At the DFT (r2SCAN) level, the (10$\bar{1}$1) face of Mn$_3$Ge$_2$ in R$\bar{3}$m (film 4.2 angstroms in thickness) shows a density of states within about 0.2 eV of the Fermi level of 0.493 states/eV per atom, a spin polarisation near the Fermi level of -9.58 % and a largest spin moment on one atom of 4.150 μB.
According to hybrid DFT (HSE06), BaIr in P6$_3$/mmc has a density of states within about 0.2 eV of the Fermi level of 0.364 states/eV per atom and a mean Fermi velocity of 7.783 10⁵ m/s.
According to DFT (r2SCAN), the (111) face of L12 VRh$_3$ (film 4.3 angstroms in thickness) has a density of states within about 0.2 eV of the Fermi level of 1.308 states/eV per atom.
According to hybrid DFT (HSE06), the (110) face of HfZrAg in P4/mmm (film 6.8 angstroms in thickness) has a density of states within about 0.2 eV of the Fermi level of 1.074 states/eV per atom.
At the r²SCAN+rVV10 level, the (110) surface of Mn2AlSi in P4/mmm (4.1 Å film) shows a density of states within about 0.2 eV of the Fermi level of 0.684 states/eV per atom, a spin polarisation near the Fermi level of -41.98 % and a largest spin moment on one atom of 3.371 μB.
At the DFT (r2SCAN) level, a (100) film of FeIr2Rh (about 8 Å thick ({110} on the underlying tetragonal axes)) shows a density of states within about 0.2 eV of the Fermi level of 0.949 states/eV per atom, a spin polarisation near the Fermi level of -10.37 % and a largest spin moment on one atom of 3.363 μB.
According to MGGAC, the (10$\bar{1}$0) face of Y$_2$ZrZn$_3$ in P$\bar{3}$m1 (film 8.4 angstroms in thickness) has a density of states within about 0.2 eV of the Fermi level of 0.986 states/eV per atom.
According to hybrid DFT (HSE06), the (101) surface of Au5Cu4Ge in P4/mmm (12.2 Å film) has a density of states within about 0.2 eV of the Fermi level of 0.223 states/eV per atom.
According to DFT (r2SCAN), the (100) face of Au$_8$Ag$_3$ in C2/m (film 13.2 angstroms in thickness) has a density of states within about 0.2 eV of the Fermi level of 0.252 states/eV per atom.
At the DFT-PBEsol level, the (11$\bar{2}$0) face of ScNi$_2$Sb in P6$_3$/mmc (film 10.5 angstroms in thickness) shows a density of states within about 0.2 eV of the Fermi level of 0.618 states/eV per atom.
According to DFT-PBEsol, the (100) face of Pt$_3$Si in Pnma (film 8.3 angstroms in thickness) has a density of states within about 0.2 eV of the Fermi level of 0.512 states/eV per atom.
At the r²SCAN+SOC level, the (100) face of V$_8$Ir in I4/mmm (film 17.8 angstroms in thickness) shows a density of states within about 0.2 eV of the Fermi level of 1.082 states/eV per atom.
According to hybrid DFT (HSE06), the (10$\bar{1}$1) face of InAu$_3$Sn$_3$ in R$\bar{3}$ (film 13.1 angstroms in thickness) has a density of states within about 0.2 eV of the Fermi level of 0.373 states/eV per atom.
At the DFT-PBEsol level, a slab model of the (001) surface of Ta$_4$Au (film thickness ~11 Å, {110}-oriented with respect to the parent cubic axes, Mo in place of the outermost Ta) shows a density of states within about 0.2 eV of the Fermi level of 0.849 states/eV per atom.
At the DFT (LDA) level, a sheet of VTeSe4 in C2/m (3 layers) shows a density of states within about 0.2 eV of the Fermi level of 0.504 states/eV per atom, a spin polarisation near the Fermi level of 86.62 % and a largest spin moment on one atom of 1.190 μB.
According to DFT (r2SCAN), the (101) surface of Cu2O in P43212 (3.5 Å film) has a density of states within about 0.2 eV of the Fermi level of 0.666 states/eV per atom.